Calculated properties

am-InGaZnO4 with a surface OH concentration of 6.9 per nm², Ga atom (in CH3Ga; bonded to C, and to 3 O of the surface) of the adsorbed product of the step O-H* + O-GaMe2* → (O)2GaMe* + CH4 (earlier: GaMe3 binds at O-H and loses Me as CH4), coverage 0.86 per nm² | r²SCAN ΔSCF on r²SCAN+rVV10 geometries (remark: its lab check passed, but had no case like this; one small patch, and a learned potential made the glass; the surface is metastable, as it has a lower form; the product may have lower forms) | EB(Ga 2p3/2) − EB(substrate Ga 2p3/2) 0.36 eV | Ga 2p3/2 XPS shift due to initial-state effects, measured from the substrate's own peak 0.09 eV | final-state relaxation term in BE(Ga 2p3/2) − BE(substrate Ga 2p3/2) 0.27 eV
gaseous YCl3(SMe2), name: trichloro(dimethyl sulfide)yttrium | ωB97M-V//ωB97X-D3(BJ) | S 3p character of the vertically ionized orbital 76 % | H 1s character of the vertically ionized orbital 11 % | √⟨r²⟩ of the orbital emptied upon vertical ionization 1.6 Å
a free-standing (011) film of 8 cation layers cut from polar orthorhombic (Pca21) HfO2, polar axis c, 1×2 cell, with 1 × (O²⁻ added on the positive face and O²⁻ taken off on the negative face) per 74 Å² cell | r²SCAN+rVV10 (remark: not checked against measurements) | expansion (+) or contraction (−) of the 1–2 cation layer spacing relative to bulk (numbering starts at the face the polarization points toward) -16.8 % | expansion (+) or contraction (−) of the 2–3 cation layer spacing relative to bulk (numbering starts at the face the polarization points toward) 5.1 % | expansion (+) or contraction (−) of the 3–4 cation layer spacing relative to bulk (numbering starts at the face the polarization points toward) -2.9 % | expansion (+) or contraction (−) of the 4–5 cation layer spacing relative to bulk (numbering starts at the face the polarization points toward) 1.4 % | expansion (+) or contraction (−) of the 5–6 cation layer spacing relative to bulk (numbering starts at the face the polarization points toward) -1.9 % | expansion (+) or contraction (−) of the 6–7 cation layer spacing relative to bulk (numbering starts at the face the polarization points toward) 5.1 %
amorphous In-Ga-Zn oxide (In:Ga:Zn = 1:3:2), O atom (bonded to 2 In, 1 Ga and 1 Zn; 3.38 Å from the defect) at interstitial H (charge +1; as a hydroxyl; nearest metals Zn at 2.4 Å, In at 2.4 Å, Zn at 2.5 Å, Zn at 2.7 Å and Zn at 2.7 Å) | DFT (r2SCAN) (remark: such values missed their lab check; a learned potential made the glass) | C_Q (e²qQ/h) of ¹⁷O -2.56 MHz | EFG asymmetry parameter η 0.84
amorphous silicon oxycarbide with 9% C and no H (modelled as Si42C10O64), one triplet O2 molecule, at one cell's bottleneck, in a ring of 9 Si and 9 O atoms, centred 2.45 Å from the nearest atom of the undisturbed glass, closest contact O to O 2.53 Å | r²SCAN on r²SCAN+rVV10 geometries (remark: not checked against measurements; the glass is a bond-switching model; the search can miss sites where the gas takes an electron or reacts) | ETS − E_gas for permeation (TS: highest point of the easiest path through the glass, gas: free-gas reference state) 0.31 eV | overall diffusion barrier along the optimal minimum-energy path (MEP) through the glass, referenced to the lowest-energy site 0.41 eV
a free-standing (001) film of 6 cation layers cut from monoclinic (P21/c) ZrO2, with 2 × (O replaced by 2 F) on each face per 27 Å² cell | r²SCAN+rVV10 (remark: not checked against measurements; the k-mesh can miss a band edge) | E_vac − E_CBM(bulk) averaged over both faces 5.18 eV
clean Ru(0001), reaction [C4H9S]* + Ru(dmpd)2 → dmpd* + [C4H9S]Ru(dmpd) (Ru(dmpd)2 = bis(2,4-dimethylpentadienyl)ruthenium) at a full inhibitor layer of butanethiol (bound by BuSH → C4H9S* + ½ H2; 5.7 per nm²), 1.57 nm² cell | rev-vdW-DF2//r²SCAN+rVV10 (remark: not checked against measurements; a surface atom is drawn up, over an unknown barrier; an inhibitor lifts off the surface, over an unknown barrier; from a constrained structure, not a true saddle) | transition-state energy referenced to the reactants at infinite separation 7.42 eV | Ea from the adsorbed state 7.90 eV
Ge, 300 K, relaxation-time approximation | HSE06 (partly with r²SCAN force constants) + Boltzmann transport (3- and 4-phonon and isotope scattering) | frequency at which the cumulative κL reaches 10% of its total 0.47 THz | frequency at which the cumulative κL reaches 50% of its total 1.6 THz | frequency at which the cumulative κL reaches 90% of its total 4.1 THz
SiMe3(NMe2) adsorbed on bare rutile TiO2(110), coverage 0.87 per nm², intact | r²SCAN+rVV10 | minimum N-Ti distance between adsorbate N and surface Ti 2.62 Å | largest change in silicon-nitrogen bond length on adsorption 0.090 Å | largest change in carbon-nitrogen bond length on adsorption 0.036 Å | largest change in silicon-carbon bond length on adsorption -0.013 Å
gaseous SiH3I | ωB97X-D3(BJ) | dipole moment μ 1.18 D
[Ge(HO2)(OH)3(H2O)](aq) + H2O2(aq) = [Ge(HO2)2(OH)2(H2O)](aq) + H2O, ligand, in any protonation state: peroxide | r²SCAN-D4/SMD//B3LYP-D4 with 12 explicit outer waters (remark: not checked against measurements, and ωB97M-V/SMD's mean absolute error on binding constants is 1.8 log units) | log10 equilibrium constant (25 °C) -3.2
addition channel of the gas-phase VOCl3 + H2 reaction leading to VH(OH)Cl3 | ωB97X-D3(BJ) | entropy of activation at 298 K with respect to the free reactants (singlet channel, 1 bar standard state) -114.6 J/(mol K) | ΔZPVE from the separated reactants to the singlet TS 11.2 kJ mol⁻¹